SevenNet-0 (machine-learned potential) predicts that La2TiBiO6 [P4/mmm] has a min. optical phonon freq. at Γ (imag. as negative) of -269.1 1/cm.